## FrAgSnCl4F2 (space group C2)
HISS results
remark: doubtful: the cell and its end members may not have kept one structure
energy of mixing from FrAgSnF6 and FrAgSnCl6 in the P312 structure: -15.31 meV/atom